orthorhombic Ca₂Pd₃Au₄ in Fmmm
functional: r2SCAN meta-GGA
reflectance at 450 nm: 55 %
reflectance at 550 nm: 61 %
reflectance at 633 nm: 62 %
reflectance at 650 nm: 63 %